A W substitutional on In (WIn) in InGaZnO4 (P2/m, No. 10) (Ga and Zn ordered in rows, charge +2, spin 1/2, on the In site with 6 O at a mean 2.19 Å, about Ci symmetry, nucleus: W with 6 O at 1.92 to 2.04 Å, part of the defect and with the most spin) was studied in DD-PBE0 on HSE06 geometries (remark: transition-metal guests' couplings missed their lab check; sensitive to the k-mesh; the orbital term is left out, and may be large; the isotropic part lacks core polarization), where its dipolar hyperfine constant T(¹⁸³W) (A∥ = A_iso + 2T) equals -33.2 MHz. A Sr substitutional on Hf adjacent to a W substitutional on Hf (SrHf–WHf) in monoclinic HfO2 (P21/c, No. 14) (charge -2, spin 1, about C1 symmetry, nucleus: W with 7 O at 1.95 to 2.24 Å, part of the defect and with the most spin) was studied in DD-PBE0 on HSE06 geometries (remark: transition-metal guests' couplings missed their lab check; the orbital term is left out, and may be large; the isotropic part lacks core polarization), where its dipolar hyperfine constant T(¹⁸³W) (A∥ = A_iso + 2T) equals 10.1 MHz. A W substitutional on Hf adjacent to the O self-interstitial (W_Hf–O_i) in HfZrO4 (Pc, No. 7) (polar orthorhombic phase, Hf and Zr in alternate (001) planes, charge -2, spin 1, about C1 symmetry, nucleus: W with 7 O at 1.98 to 2.28 Å, part of the defect and with the most spin) was studied in PBEsol on HSE06 geometries (remark: transition-metal guests' couplings missed their lab check; the orbital term is left out, and may be large; the isotropic part lacks core polarization), where its dipolar hyperfine constant T(¹⁸³W) (A∥ = A_iso + 2T) equals 8.57 MHz.